| crystal | space group | observed | method | calculated band gap [eV] |
|---|---|---|---|---|
| GeHCl3 | #173 | - | rev-vdW-DF2 | 4.21 |
| MgRhSb | #216 | - | DFT (LDA) | 0.00 |
| Rb2TeI2Cl4 | #12 | - | DFT-HSE06 | 2.45 |
| arsenic sulfoiodide | #14 | - | DFT-HSE06 | 2.58 |
| RhAsS | #29 | RhAsS (phase not stated): band gap 1.2 eV | DFT-HSE06 | 1.86 |
| Rb2H2TeSe | #26 | - | DD-RSH-CAM with spin-orbit coupling | 3.97 |
| Rb3NbS4 | Pnma | - | DFT-HSE06 | 3.42 |
| cubic cesium antimonide | - | band gap 1.6 eV (DO3) | DFT-HSE06 | 1.49 |
| Na3In(PO4)2 | P21/c | - | DFT-HSE06 | 5.51 |
| ScHS | #187 | - | DFT-HSE06 | 1.70 |
| YZnSbTe | #160 | - | DFT-HSE06 | 0.13 |
| 2H-silicon carbide | #186 | band gap 3.3 eV (2H) | DFT-HSE06 | 3.15 |